{"compound": "reaction H2* + Cl* → HCl* + H* on Si-terminated TaSi2(10-12) precovered with 9.2 Cl per nm²", "system": "lateral cell area: 1.53 nm²", "method": "rev-vdW-DF2", "remark": "this method missed its lab check on clean surfaces' barriers; the surface itself rearranges; the layer rearranges into a lower form than its reference; the layer rearranges into a higher form than its reference, and a lower one may exist; an adsorbed state may be short-lived; the layer has a lower arrangement that the search missed; may include a further rebuilding of the surface; the layer is metastable", "activation barrier from the separately adsorbed reactants [eV]": 1.29}
{"compound": "conversion of adsorbed CHC(O)CCHO and adsorbed oxygen into adsorbed CC(O)CCHO and adsorbed OH on Ir(100)", "method": "optB88-vdW//rev-vdW-DF2", "remark": "the same calculation in rev-vdW-DF2 missed its lab check; a lower minimum lies just before the saddle", "activation barrier from the separately adsorbed reactants [eV]": 0.78}
{"compound": "the reaction Ru(cymene)(chd)* + O* → Ru(chd)* + cyclo[C(CH(CH3)2)CH(O)CHC(CH3)CHCH]* on Ru(0001) precovered with 5.0 O per nm²", "system": "1.59 nm² cell, chd: 1,3-cyclohexadiene, cymene: p-cymene", "method": "RPBE//rev-vdW-DF2", "remark": "only an estimate, as no saddle converged", "activation barrier from the separately adsorbed reactants [eV]": 2.16}
{"compound": "the reaction Al(CH3)2* + ZrI4* → Al(CH3)2I* + ZrI3* on Al-terminated D023-ZrAl3(110)", "method": "RPBE//rev-vdW-DF2", "remark": "close to its periodic image, so may depend on the cell's size; only an estimate, as no saddle converged", "activation barrier from the separately adsorbed reactants [eV]": 0.82}